DFT results

HSE06 predicts that NiAs-type BaO (P63/mmc) has a theoretical band gap of 3.82 eV. In the lab, BaO (rocksalt, Fm-3m) shows a band gap of 4.0 eV. r²SCAN gives a Mg2Ge3O8(1 1 1) slab (No. 12) a surface energy of 1.03 J/m². r2SCAN+rVV10 predicts that Mg3Ag2Hg (P4/mmm) has a volume of 18.5 Å³ per atom. r²SCAN predicts that a TaRhP(0 1 2) slab (No. 62) has a surface energy of 1.87 J/m².